Crystal	Symmetry	Method	Remark	Result
La2TaON3	I4mm	r2SCAN	without LO-TO splitting	highest zone-center phonon 694 cm-1
Li3Cu2SbO6	C2/c	r2SCAN	-	formation energy -1.6 eV/atom
NaC3	P-3m1	r2SCAN	-	formation energy 0.0 eV/atom
YPtH3	Pm-3m	PBEsol	-	formation energy -0.6 eV/atom
ZrTeSe	P-3m1	r2SCAN	-	phonon-limited resistivity at 300 K along the best direction 116.00 μΩ cm; ratio of the highest to the lowest resistivity by direction 10.95; phonon-limited resistivity at 77 K by Ziman's formula in r2SCAN 33.03 μΩ cm; rise of the phonon-limited resistivity with temperature at 300 K in r2SCAN 0.35 % per K; Drude lifetime of the electrons at 300 K in r2SCAN 9.2 fs; plasma energy in r2SCAN 1.79 eV
PtHfSe2S2	R-3m	r2SCAN+D4	-	lattice thermal conductivity in its worst direction at 300 K by the Boltzmann equation in r2SCAN 0.71 W/(m K); share of the lattice thermal conductivity that is tunnelling between modes at 300 K by the Boltzmann equation in r2SCAN 0.0 %; mean width of the phonons, as a share of their frequency, in r2SCAN with dispersion forces at 300 K 1.3 %; ratio of the lattice thermal conductivity in r2SCAN with dispersion forces at 300 K in the best direction to that in the worst 54.4; free path beyond which half of the heat is carried at 300 K by the Boltzmann equation in r2SCAN 117.5 nm; mean lattice thermal conductivity with one isotope of each element at 300 K by the Boltzmann equation in r2SCAN 27.44 W/(m K)
TiGeTe	P4/nmm	r2SCAN	-	calculated band gap 0.0 eV
ThPI	P4/nmm	r2SCAN+rVV10	-	density 7.14 g/cm³; cohesive energy 5.15 eV/atom
Ni3CdIn2	P6/mmm	r2SCAN+rVV10	-	volume 17 Å³/atom
In2SeS	R3m	r2SCAN+rVV10	-	density 5.08 g/cm³; energy above competing phases 13 meV/atom; cohesive energy 3.44 eV/atom
Li4PdH4	R-3m	r2SCAN	-	formation energy -0.4 eV/atom
Rb2GaAlF6	Fm-3m	r2SCAN	-	electronic permittivity 2.40; lowest optical vibration at Γ 40 cm⁻¹; highest vibration at Γ, with the longitudinal shift 633 cm⁻¹; mean frequency of the polar vibrations 94 cm⁻¹